DFT results

* amorphous InGaZnO4 with 6.9 OH/nm², tricarbonyl(trimethylenemethane)ruthenium adsorbed, 1.16 nm² of surface per supercell: HSE06-D3(BJ)//r2SCAN+rVV10 (remark: not checked against measurements; one patch of a glass that a learned potential made; the slab has a lower form) molecular adsorption energy, E(surface + molecule) − E(surface) − E(molecule) -0.89 eV
* corundum (Al2O3), Mo_Al defect, neutral charge state, spin moment 3 μB, defect density 1×10²⁰ cm⁻³: PBEsol (partly with r2SCAN force constants) + T-matrix and Boltzmann transport (remark: the same calculation in r2SCAN missed its lab check; leaves out scattering by the defect's spin or reorientation) ⟨τph-def⁻¹⟩ at 2 THz (IFC perturbation only) 0.34 ns⁻¹, ⟨τph-def⁻¹⟩ at 3 THz (IFC perturbation only) 1.8 ns⁻¹, ⟨τph-def⁻¹⟩ at 4 THz (IFC perturbation only) 5.7 ns⁻¹, ⟨τph-def⁻¹⟩ at 6 THz (IFC perturbation only) 29 ns⁻¹, ⟨τph-def⁻¹⟩ at 8 THz (IFC perturbation only) 45 ns⁻¹, ⟨τph-def⁻¹⟩ at 12 THz (IFC perturbation only) 93 ns⁻¹
* α-quartz SiO2 (P3221), vacancy of Si, charge -1, spin 1/2, about C1 symmetry, nucleus: O with 2 Si at 1.60 to 1.78 Å, part of the defect, 3.0 Å from the atom with the most spin: r2SCAN on HSE06 geometries (remark: this charge is never the stable one) ¹⁷O CQ -6.93 MHz, net spin within the atom's Voronoi cell 0.000 electrons
* cubic CeO2, Si_i defect: DD-RSH-CAM (remark: a lower state may be missing; this method missed its lab check on levels) zero-phonon line for hole capture in charge state +3 3.30 eV, dFC (hole capture, initial charge state +3) 1.12 eV, average phonon energy ⟨ħω⟩ for hole trapping at a defect of charge +3 67 meV, Huang–Rhys factor S (lower bound, hole capture, q = +3) 16.6, classical nonradiative hole-trapping barrier (defect charge +3 before capture) 1.06 eV, emission peak energy for radiative hole capture in charge state +3 2.18 eV
* AsH3 on clean Ge(100)-p(2×2) with buckled dimers, coverage 0.78 per nm², reacted: split into AsH2 (on Ge) and H (on Ge), 1 As-H bond opened: ωB97M-V//r2SCAN+rVV10 (remark: the same calculation in r2SCAN+rVV10 missed its lab check; other products may be lower) reactive chemisorption energy, gas-phase reference (negative = exothermic) -1.56 eV
* Mo(110) with 0.9×10¹⁴ cm⁻² F adsorbed on the terrace, etch step *MoF3 + *F → MoF4(g) (the Mo is an adatom, and takes F from the terrace), periodic surface cell, 1.12 nm² in area: rev-vdW-DF2//r2SCAN+rVV10 (remark: not checked against measurements; its electronic state is in doubt; the open-shell product is less sure; the path was followed in a higher electronic state) E_des(product) 3.97 eV
* gaseous niobium pentafluoride (NbF5), F atom (bonded to Nb; F-Nb 1.84 Å; one of 3 alike), molecule in isolation: r2SCAN ΔSCF on r2SCAN+rVV10 geometries (remark: its lab check passed, but lacked some of these elements) F 1s ionization potential (IP, relative to vacuum, aligned to one experimental line) 693.27 eV, F 1s BE shift (reference: F attached to H in HF vapor) -1.04 eV, F 1s initial-state shift vs. H-bound F in HF(g) 1.34 eV, final-state term of ΔBE(F 1s) vs. gas-phase HF (reference F bonded to H) -2.38 eV
* pristine Ru(0001), reaction HfCp(NMe2)3 → C11H22HfN3* + H* (by C-H scission; HfCp(NMe2)3 = (cyclopentadienyl)tris(dimethylamido)hafnium) at a full inhibitor layer of 3-hexyne (bound by hexyne → C6H9* + ½ H2; 3.2 per nm²), 10 Pa gas pressure, 1.57 nm² cell: transition-state theory on r2SCAN+rVV10 (remark: not checked against measurements; a product has no bond to the surface, and might desorb; with estimated vibrations) log10 of the rate constant of the reverse reaction in s⁻¹ at 250 °C 7.1
* CuAl2 (I4/mcm), Ga on Al's site: DFT (r2SCAN) (remark: not checked against measurements) defect formation energy of dissolved Ga, chemical potentials fixed by bulk Ga and bulk Al 0.23 eV
* diamond cubic Si, Cd_Si defect, charge +1, spin 3/2, about Td symmetry, nucleus: Cd with 4 Si at 2.58 Å, part of the defect and with the most spin: hybrid DFT (HSE06) (remark: the isotropic part lacks core polarization) ¹¹¹Cd isotropic hyperfine coupling constant 185 MHz, ¹¹¹Cd dipolar hyperfine constant A_dip (A∥ = A_iso + 2A_dip) 0.00 MHz
* NH2/H-terminated AlN(10-10), with one NH2 per surface Al and one H per surface N, reaction N-AlEt2* + N2H4 → N-AlEt(NHNH2)* + C2H6 (co-reactant's ligand exchange; following N-H* + AlEt3 → N-AlEt2* + C2H6; the grafted Al is bonded to one N and one NH2 of the surface), slab model with a 0.93 nm² lateral cell: ωB97M-V//r2SCAN+rVV10 (remark: not checked against measurements) E_ads before reaction (negative = bound) -0.53 eV, E_rxn (separated products vs. separated reactants) -0.86 eV, energy change from the separated reactants to the separated products, at the energetically preferred site found -1.23 eV, reaction energy excluding product desorption (separated reactants to adsorbed products) -1.06 eV, energy required to desorb the gaseous product 0.19 eV
* NEt3 adsorbed on bare Cu(111), non-dissociative adsorption, θ = 1.14 nm⁻²: rev-vdW-DF2 (remark: the same calculation in r2SCAN+rVV10 missed its lab check) electronic adsorption energy ΔE_ads, exothermic negative -0.80 eV